First-principles data

crystal & system & functional & remark & log10 of the binding constant at 25 °C & standard Gibbs energy of reaction at 25 °C [kJ/mol] \\
\hline
aqueous complexation reaction [Ce(C$_{2}$H$_{4}$O$_{2}$)(OH)(H$_{2}$O)$_{7}$]³⁺ + C$_{2}$H$_{3}$O$_{2}$⁻ = [Ce(C$_{2}$H$_{3}$O$_{2}$)$_{2}$(H$_{2}$O)$_{6}$]²⁺ + 2 H$_{2}$O & ligand, in any protonation state: acetate & ωB97M-V/SMD//B3LYP-D4 with no outer waters & this method missed its lab check; the method's mean absolute error on like measurements is 9.3 log units & 14.4 & -82.0 \\